Simulation summary

crystal; system; functional; remark; result
Fm3̄m LiF(100) on a F4̄3m GaP(100) substrate; -; r2SCAN+rVV10; -; "work of separation 0.39 J/m²; shortest distance across 2.19 Å; interface dipole -1.46 eV"
P6/mmm FeSn(101̄0) on a P4₂/mnm TiO₂(101) substrate; -; r2SCAN+rVV10; -; "shortest distance across 1.96 Å; interface dipole -0.19 eV"
P-6m2 NbN(10-10) on F-43m ZrCoBi(110); -; r2SCAN+rVV10; -; "shortest distance across 2.01 Å; interface dipole 1.82 eV"
Amm2 BaTiO₃(100) covered by I4/mmm SrGa₄(112); -; r2SCAN+rVV10 with HSE06 band edges; this method failed a lab check: a barrier's change between two metals on one substrate; "electron barrier 0.20 eV; hole barrier 3.32 eV"
LaAl₀.₅Y₀.₅O₃–BaHf₀.₂₅Ti₀.₇₅O₃ heterointerface, strained to BaHf₀.₂₅Ti₀.₇₅O₃ (001); -; a dielectric-dependent hybrid with spin–orbit coupling; -; "hole barrier from the first layer into the second -0.077 eV; computed first layer's gap 6.708 eV; computed second layer's gap 3.423 eV"
F-43m YNiBi(110) on I-42d CuInTe2(110); -; r2SCAN+rVV10 with HSE06 band edges; -; "valence offset (film less substrate) 0.78 eV; conduction offset (film less substrate) 0.17 eV"
P4/nmm HfSiS(001) on P63mc CdSe(10-10); -; r2SCAN+rVV10; this method failed a lab check: work of separation; work of separation 0.32 J/m²
Ia-3 Lu2O3(100) on P4/nmm SnO(001); -; r2SCAN+rVV10 with HSE06 band edges; -; "valence offset (film less substrate) -3.98 eV; conduction offset (film less substrate) 1.50 eV"
BaZr₀.₂₅Ti₀.₇₅O₃–KNbO₃ heterointerface, strained to KNbO₃ (001); -; a dielectric-dependent hybrid with spin–orbit coupling; this method failed a lab check: barrier for electrons; electron barrier from the first layer into the second -0.575 eV
P4₂/mnm MgF₂(110) on a P3̄m1 AgScSe₂(101̄0) substrate; -; r2SCAN+rVV10; -; "work of separation 0.96 J/m²; shortest distance across 2.22 Å; interface dipole -0.18 eV"
Cmce Ta₃I₇(001) covered by P4/mbm Hf₃Ge₂(100); -; r2SCAN+rVV10 with HSE06 band edges; this method failed a lab check: a barrier's change between two metals on one substrate; "electron barrier 0.47 eV; hole barrier 0.77 eV"
Ta2B on InGaP2(110); -; r2SCAN with HSE06 band edges; this method failed its lab check; "electron barrier 0.71 eV; hole barrier 1.02 eV"
BiZn on an a-HfO₂ substrate; -; r2SCAN with HSE06 band edges; "a learned potential made the glass; doubtful"; hole barrier 3.823 eV
β-AlIn0.25Ga0.75O3/β-Al0.5Ga1.5O3 on β-AlIn0.25Ga0.75O3(−201); -; a dielectric-dependent hybrid with spin–orbit coupling; this method failed a lab check: barrier for holes; hole barrier from the first layer into the second -0.008 eV
Fm3̄m BaF₂(111) covered by Fm3̄m PtIn₂(111); -; r2SCAN+rVV10 with HSE06 band edges; this method failed a lab check: a barrier's change between two metals on one substrate; "electron barrier 2.53 eV; hole barrier 6.31 eV"
Pm3̄m ScAl₃(111) on a R3̄m Ba₃P₂O₈(0001) substrate; -; r2SCAN+rVV10; this method failed a lab check: work of separation; work of separation 0.46 J/m²
H in an interstitial site at the interface between TiSi(001) and the Si(111) substrate; 1.95 × 10¹⁴ atoms per square centimeter; DFT (r2SCAN); "an idealized interface; this method failed its lab check"; "electron barrier 0.21 eV; hole barrier 0.56 eV"
I4/m Ga₂Te₅(100) on top of Pnnm Bi₂O₂S(021); -; r2SCAN+rVV10 with HSE06 band edges; -; valence offset (film less substrate) -0.57 eV
Pnma PtGe(001) on P4/nmm BiOF(001); -; r2SCAN+rVV10; -; "shortest distance across 2.01 Å; interface dipole 1.16 eV"
interface between LaZn and ZnO(0001̄); -; r2SCAN with HSE06 band edges; this method failed its lab check; "electron barrier 0.07 eV; hole barrier 2.43 eV"
P4/mmm TiAl(101) on a R3m MoS₂(0001) substrate; -; r2SCAN+rVV10; this method failed a lab check: work of separation; work of separation 1.25 J/m²
I41md NbP(103) on P21/c La2Si2O7(100); -; r2SCAN+rVV10 with HSE06 band edges; this method failed a lab check: a barrier's change between two metals on one substrate; "electron barrier 4.74 eV; hole barrier 2.21 eV"
Pm3̄m MgPd(100) on a P3̄m1 SrMg₂Bi₂(101̄1) substrate; -; r2SCAN+rVV10; this method failed a lab check: work of separation; work of separation 1.66 J/m²
Pm3̄m AuZn(110) on a R3c BiAlO₃(112̄0) substrate; -; r2SCAN+rVV10; -; shortest distance across 1.93 Å